Computed values

r²SCAN gives orthorhombic KLi₂Sb in Pmmn a transverse speed of sound in a polycrystal of 2.139 km/s and an elastic Debye temperature of 233.4 K.

HSE predicts that tetragonal Ba₄Sr₂AlGaO₂ in I4/mmm has a transverse speed of sound in a polycrystal of 2.207 km/s and an elastic Debye temperature of 232.1 K.

GGA-PBEsol predicts that monoclinic MgHgZnTe₃ in Cm has a transverse speed of sound in a polycrystal of 1.618 km/s and an elastic Debye temperature of 170.7 K.

PET-OMAD-S (machine-learned potential) predicts that monoclinic LaY₂In₃Se₆ in C2/m has a transverse speed of sound in a polycrystal of 1.807 km/s and an elastic Debye temperature of 197.6 K.

EAM (force field) predicts that triclinic PtCu₅Ni in P1 has a transverse speed of sound in a polycrystal of 2.322 km/s and an elastic Debye temperature of 342.4 K.

EAM (force field) gives orthorhombic TaTi₃Co₁₂ in Immm a transverse speed of sound in a polycrystal of 2.567 km/s and an elastic Debye temperature of 369.4 K.

SevenNet-0 (machine-learned potential) gives RuRhPt2Co2Al6 in I4mm a transverse speed of sound in a polycrystal of 2.163 km/s and an elastic Debye temperature of 307.5 K.

GGA-PBEsol predicts that hexagonal CePdSb in P6₃/mmc has a transverse speed of sound in a polycrystal of 1.935 km/s and an elastic Debye temperature of 226.1 K.

r²SCAN gives monoclinic Zr₄Ir₄SiGe₃ in Pm a transverse speed of sound in a polycrystal of 2.981 km/s and an elastic Debye temperature of 387.7 K.

PET-OMat-S (machine-learned potential) gives orthorhombic Mg₂Pd₂Ag₉Au₃ in Amm2 a transverse speed of sound in a polycrystal of 1.618 km/s and an elastic Debye temperature of 209.4 K.

GGA-PBEsol gives tetragonal RhNi₄ in I4/mmm a transverse speed of sound in a polycrystal of 3.344 km/s and an elastic Debye temperature of 497.4 K.

GGA-PBEsol gives orthorhombic CdHgZn₃Se₅ in Imm2 a transverse speed of sound in a polycrystal of 1.883 km/s and an elastic Debye temperature of 216.3 K.